| Formula | Case | Method | Remark | Quadrupole coupling C_Q of ⁷¹Ga [MHz] |
|---|---|---|---|---|
| a-InGaZnO4 obtained at a quenching rate of 270 K ps⁻¹ | Ga atom (bonded to 4 O; 3.25 Å from the defect) at an O vacancy holding two H (charge 0; as two H on metals; the missing O was bonded to 1 In, 1 Ga and 2 Zn; nearest metals Ga at 1.8 Å, Zn at 2.0 Å, In at 2.2 Å, Zn at 2.3 Å and In at 3.6 Å) | LAK on r2SCAN geometries | such values missed their lab check; a learned potential made the glass | 21.7 |